When an O atom (bonded to 2 In and 1 Ga at 1.79 to 2.19 Å) in amorphous oxide with a metal composition of In:Ga:Zn = 4:2:3 (quenched, defect-free, sample ID 6) is calculated with HSE06 on r2SCAN geometries (remark: such values missed their lab check; a learned potential made the glass), the electric quadrupole coupling constant C_Q of the O-17 nucleus is -4.51 MHz.
When C2H4(ads) on (Co,Si)-terminated CoSi(100) (Si precoverage = 15.4 atoms/nm²) (slab cell with a surface area of 1.17 nm²) is calculated with rev-vdW-DF2 (remark: the surface itself rearranges), the d_min(C–Si), adsorbate C to surface Si is 1.91 Å, the internal C-H bond length of the adsorbate is 1.10 Å and the r(C–C) within the adsorbate is 1.54 Å.
We ran HSE06-D3(BJ)//r2SCAN+rVV10 with a ωB97M-V cluster correction on the etch step (*Si)SiH2Cl → *SiCl + SiH2(g) (SiH2 leaving) on H-Si(111) surface with each top Si atom singly terminated (A_cell = 1.15 nm²) (remark: r2SCAN+rVV10 missed its lab check on barriers; a lower path may exist; the products lie above the transition state; the saddle covers only part of the step; the saddle may be that of another motion) and found that its activation energy is 2.18 eV and its maximum energy increase from any state to any later state along the reaction path, counting desorption is 2.69 eV.
We ran ωB97X-D3(BJ) on gaseous [(ZnCl2)2]⁺ (doublet, cation of: zinc dichloride dimer) and found that its lowest Zn Hirshfeld atomic charge is 0.53 e, its Hirshfeld charge of the most positive zinc atom is 0.57 e, its lowest Cl Hirshfeld atomic charge is -0.24 e, its Hirshfeld charge of the most positive chlorine atom is 0.34 e, its lowest integrated spin density on a single Zn atom (Hirshfeld partitioning) is 0.00 and its maximum Hirshfeld net spin (α − β) at any one zinc centre is 0.02.
When the gas-phase dissociation GaCl(OiPr)⁺ → Ga(OiPr) + Cl⁺ is calculated with ωB97M-V//ωB97X-D3(BJ) (remark: not checked against measurements; the ion is at best metastable), the reaction energy for dissociation at 0 K is 7.66 eV.
We ran HSE06 on r2SCAN+rVV10 geometries on wurtzite AlN with Sc on 27.1% of the cation sites ((0001) film at -1% biaxial strain, one quasi-random Al35Sc13N48 cell, uniform polarization reversal through the layered hexagonal structure) and found that its computed energy band gap (at the transition state) is 2.77 eV.
When the ionizing collision of an electron with a free Si3H8 molecule producing SiH(SiH3)2 + H⁺ + 2e is calculated with B2GP-PLYP-D3(BJ)//ωB97X-D3(BJ) (remark: not checked against measurements), the thermodynamic threshold (T = 0 K) is 17.15 eV.
We ran optB88-vdW//rev-vdW-DF2 on the reaction HCHO* → CH2* + O* on Al-terminated θ-CuAl2(001) (remark: the same calculation in rev-vdW-DF2 missed its lab check) and found that its forward activation barrier from the adsorbed reactant is 0.61 eV and its ETS relative to the gas-phase reactant is -2.02 eV.
We ran PBE0-D3(BJ)//ωB97X-D3(BJ) on the ionizing collision of an electron with a free MoO2ClBr molecule producing MoOClBr + O⁺ + 2e (remark: not checked against measurements) and found that its thermodynamic threshold (T = 0 K) is 19.67 eV.
When Co⁺ production in the gas phase through e⁻ + CoCl → Co⁺ + Cl + 2e⁻ is calculated with PBE0-D3(BJ)//ωB97X-D3(BJ) (remark: not checked against measurements; the double hybrid and the other functionals disagree), the thermodynamic threshold (T = 0 K) is 11.50 eV.
When the reaction O-H* + HfCl4 → O-HfCl3* + HCl at a full inhibitor layer of butanoic acid (bound by nPrCOOH + OH* → C4H7O2* + H2O; 3.4 per nm²), less one molecule per cell, on amorphous SiO2 surface with an OH density of 4.1 nm⁻² (in-plane cell area 1.45 nm²) is calculated with ωB97M-V//r2SCAN+rVV10 (remark: not checked against measurements; an unconfirmed saddle; one patch of a glass that a learned potential made; the slab has a lower form), the transition-state level, with the zero of energy at the separated reactants is -1.11 eV, the energy barrier with respect to the adsorbed state is 0.87 eV and the increase in TS energy caused by the inhibitor, relative to the uninhibited surface, each at its best site is -0.39 eV.
We ran DD-PBE0 on O vacancy in amorphous In–Ga–Zn–O with a cation ratio In:Ga:Zn of 1:3:6 (remark: a learned potential made the glass; not checked against measurements) and found that its standard deviation across samples of the thermodynamic (+2/0) transition level, each charge state at its most stable site is 0.12 eV.
When gaseous BiF4 (name: bismuth tetrafluoride) is calculated with B2GP-PLYP-D3(BJ)//ωB97X-D3(BJ) (remark: not checked against measurements), the vertical IE is 11.49 eV, the adiabatic IE is 11.18 eV, the vertical EA is 4.53 eV, the electron affinity E(optimized neutral) − E(optimized anion) is 5.40 eV and the vertical detachment energy (VDE) of the anion is 5.98 eV.
When an O atom (neighbours Ga at 1.85 Å (which has 4 O), Zn at 1.98 Å (4 O), In at 2.17 Å (6 O)) in amorphous InGaZnO4 of low density (5.24 g/cm³) (defect-free, quenched sample 8) is calculated with HSE06 ΔSCF on r2SCAN geometries (remark: not checked against measurements; a learned potential made the glass), the XPS chemical shift ΔEb of the O 1s level relative to its mean in the defect-free film is -0.45 eV.
When the etch step *Ti + *OH + HF(g) → *Ti-F + H2O(g) (HF turning OH into H2O, with its F going to Ti; once the site has reacted with 1 HF) on pristine TiO2-terminated (001) facet of SrTiO3 in its tetragonal phase (1.21 nm² slab cell) is calculated with rev-vdW-DF2//r2SCAN+rVV10 (remark: not checked against measurements), the reactant adsorption energy before reaction (negative means binding) is -0.87 eV, the reaction energy from the separated reactants to the separated products is -0.54 eV, the E(adsorbed products) − E(separated reactants) is -0.97 eV and the E_des(product) is 0.43 eV.
When the aqueous conversion of [InCl3(OH)(H2O)2]⁻ (distorted octahedral, singlet) to [InCl3(OH)(H2O)]⁻ (trigonal bipyramidal, singlet) (water in the balanced reaction taken as liquid) is calculated with r2SCAN-D4/SMD//B3LYP-D4 with no outer waters (remark: not checked against measurements), the standard Gibbs energy difference (products − reactants) at 25 °C is -7.1 kJ mol⁻¹.